Simulation summary

DFT (r2SCAN) gives S substituting for Al at the coincidence interface of Al-terminated θ-CuAl2(001) with Ti(0001) (areal solute density 1/1.08 nm⁻², commensurate 3:15 surface cells, θ = 15°, ε(Ti) = 0.1%, -3.6%) (remark: not checked against measurements; an idealized interface, with no sites tried inside the Ti; the partner has distorted; a lower, rearranged form isn't counted; the host has moments that may be an artifact; the interface was relaxed in a higher electronic state; the conductor would break within itself first) a free-surface segregation energy from a substitutional site in bulk CuAl2 (negative if bound) (solute on the Ti fracture surface) of -3.74 eV.